Formula	Space group	Method	Calculated energy band gap [eV]
LuAlTeO6	P312	DFT-HSE06	5.38
Al3Be5B4	I-42m	DFT-r2SCAN	0.00